r²SCAN predicts that O9Sr4Ta2 [P-3c1, trigonal] has an ε_elec from r2SCAN of 3.56.